Computed values

crystal, symmetry, method, relative energy E_rel (reference: Cm ordering) [meV atom⁻¹]
ordered Ga0.5Al0.5As, "Pmc2_1, No. 26", GFN1-xTB (tight binding), -1.663